Calculated properties

gaseous CoCl2(NH2), name: amidodichlorocobalt | G0W0@ωB97X-D3(BJ)//ωB97X-D3(BJ) (remark: not checked against measurements) | vertical ionization energy from occupied level 13 (counted from the HOMO, degenerate levels as one) 12.7 eV | vertical ionization energy from occupied level 14 (counted from the HOMO, degenerate levels as one) 13.3 eV | vertical ionization energy from occupied level 15 (counted from the HOMO, degenerate levels as one) 13.3 eV | vertical ionization energy from occupied level 16 (counted from the HOMO, degenerate levels as one) 14.6 eV | vertical ionization energy from occupied level 17 (counted from the HOMO, degenerate levels as one) 15.1 eV | vertical ionization energy from occupied level 18 (counted from the HOMO, degenerate levels as one) 15.1 eV